Computed values

When Ti2CoRh (P4/mmm) is calculated with r2SCAN, the shear modulus is 78.3 GPa, the Young's modulus is 206 GPa, the Poisson ratio is 0.31, the density is 7.61 g/cm³, the hydrostatic bulk modulus is 184 GPa and the universal anisotropy index is 0.01. When Y2MnCrO6 (P21/c) is calculated with r²SCAN+U, the electrons per atom (filled shells, O 2p) is 5.0 and the band centre from the valence band top (filled shells, O 2p) is -3.62 eV. We ran r2SCAN on Ca2NiSi (Amm2) and found that its formation energy is -0.4 eV/atom. When CeBeH5 (Imm2) is calculated with r2SCAN, the mean Bader charge (Ce) is 1.83 e, the mean Bader charge (Be) is 1.64 e and the mean Bader charge (H) is -0.69 e. When Rb2LiBP2 (C2/m) is calculated with r²SCAN+rVV10 shifted to the HSE06 gap, the calculated onset above band gap is 0.14 eV, the onset of direct absorption at 10 per μm is 2.89 eV, the direct absorption at 589 nm is 0.00 per μm and the efficiency of an ideal solar cell 0.5 μm thick by direct absorption is 11.1 %. When Na3NiO3 (P-1) is calculated with r²SCAN+U shifted to the HSE06 gap, the refractive index at 589 nm (at 53° from a) is 1.70, the refractive index at 589 nm (at 38° from a) is 1.91 and the refractive index at 589 nm (at 28° from b) is 2.01. We ran r²SCAN+rVV10 shifted to the HSE06 gap on CsK2Sr2Cl7 (C2/m) and found that its refractive index at long wavelengths is 1.57, its electronic permittivity is 2.46, its refractive index at 589 nm is 1.58, its birefringence at long wavelengths is 0.013, its birefringence at 589 nm is 0.014 and its Abbe number is 46. When K6CaCl8 (Fm-3m) is calculated with r²SCAN+rVV10, the volume is 32 Å³/atom. We ran r²SCAN+rVV10 shifted to the HSE06 gap on C7H7ClN2 (Cc) and found that its refractive index at 589 nm (at 35° from c) is 1.58, its refractive index at 589 nm (along b) is 1.95 and its refractive index at 589 nm (at 30° from a) is 2.01. We ran HSE06 on BaMgRu2O8 (P-3) and found that its sizes of the largest moments within atomic spheres (Ru) is 0.84 μB and its sizes of the largest moments within atomic spheres (O) is 0.25 μB. We ran r²SCAN+rVV10 on Cm2SnI2 (P-3m1) and found that its distance to the next valence band of its spin is 0.00 eV. When Sr2ZnAs2 (P-6m2) is calculated with r²SCAN+rVV10, the colour CIELAB (L*) is 65, the colour CIELAB (a*) is 2, the colour CIELAB (b*) is -2 and the colour CIELAB (C*) is 3. When Pd8Al2Ge (C2/m) is calculated with r2SCAN, the elastic constant (C46) is 6.1 GPa. When Sr2NpHfO6 (C2/m) is calculated with r2SCAN, the distance to the next valence band of its spin is 0.00 eV. We ran r2SCAN on HfNbMn2 (P4/mmm) and found that its mean spins with what they induce (Mn) is 3.07 μB. We ran r2SCAN on Ba3Ag2Zn2 (Immm) (remark: metallic, and in good metals electrons carry most of the heat) and found that its bulk over shear modulus is 3.59, its longitudinal sound speed is 2.37 km/s, its transverse sound speed is 1.07 km/s, its mean sound speed is 1.21 km/s, its Debye temperature is 112 K and its minimum lattice thermal conductivity is 0.24 W/(m K). We ran r²SCAN+U+rVV10 on NiPtF2 (R-3m) and found that its magnetic moment is 0.6 μB/atom. We ran r²SCAN+rVV10 on Y5GaSe5 (C2/m) and found that its elastic constant (C46) is -0.4 GPa. When Ta2VB4 (Immm) is calculated with r2SCAN, the elastic constant (C44) is 231 GPa, the elastic constant (C55) is 224 GPa and the elastic constant (C66) is 247 GPa. When RbYbSb (P4/nmm) is calculated with r²SCAN+rVV10 shifted to the HSE06 gap, the refractive index at long wavelengths is 2.46, the electronic permittivity is 6.07, the refractive index at 589 nm is 2.90, the birefringence at long wavelengths is 0.109, the birefringence at 589 nm is 0.207 and the onset of direct absorption at 1 per μm is 1.91 eV. When ScZr2Ga (P4/mmm) is calculated with r2SCAN, the volume is 20 Å³/atom. When Sr3Fe2O8 (R-3m) is calculated with r²SCAN+U, the mean Bader charge (Sr) is 1.66 e, the mean Bader charge (Fe) is 1.84 e and the mean Bader charge (O) is -1.08 e. We ran r2SCAN on Zr2Ag3 (P4/nmm) and found that its resistivity times mean free path along worst axis is 56.3 ×10⁻¹⁶ Ω m². When BiSc4Te3 (Cmmm) is calculated with r²SCAN+rVV10, the formation energy is -1.2 eV/atom.